1. CsLiO (P4/nmm): AK13 average electronic part of the relative permittivity 3.377, static refractive index n(0) averaged over directions 1.838
2. CsKC8N6 (Cm): PET-MAD-S 1.6 (machine-learned potential) Hill-averaged shear modulus GH 4.03 GPa, Hill Young's modulus EH 10.82 GPa, maximum zone-centre vibrational frequency of the computational cell 2138 cm⁻¹, Poisson's ratio (Voigt–Reuss–Hill average) 0.340, speed of sound (longitudinal, polycrystalline) 3.038 km s⁻¹, aggregate shear-wave velocity VS 1.495 km s⁻¹